DFT results

FePt2 (C2/m)
functional: DFT (r2SCAN)
net magnetic moment μ: 1.34 μB/atom

Tl₄Ce₃PuSe₈ (R3̄m)
functional: r2SCAN+rVV10
net magnetic moment μ: 0.50 μB/atom